VWCN (Amm2)
functional: PBEsol
bulk modulus B0: 373 GPa

Co₉IrNi₂ (P6̄2m)
functional: MACE-MPA-0 (machine-learned potential)
bulk modulus B0: 215 GPa

P₄SiSnZn₂ (I4̄)
functional: PBEsol
bulk modulus B0: 82 GPa

KNbS₂ (P6̄m2)
functional: PBEsol
bulk modulus B0: 78 GPa